Simulation summary

The reaction Mg-O + H2 → Mg-H + H-O of one molecule with one Mg-O bond in glassy MgSiO$_3$ (representative Mg–O bond of 1.99 Å, attacked Mg 5-coordinated by O, leaving O bonded to 1 Si and 2 Mg at 121° and 145° to the bond, reactant complex with the molecule alongside) was studied in r²SCAN+rVV10 (remark: a learned potential made the glass), where its Mg–O distance for the scissile bond (attacked to departing atom) equals 2.00 Å, its interatomic distance from the attacked Mg center to the attacking H of the reacting molecule equals 3.32 Å, its H(attacking)–H(transferred) distance equals 0.75 Å and its internuclear distance r from the migrating H to the leaving-group O equals 2.31 Å.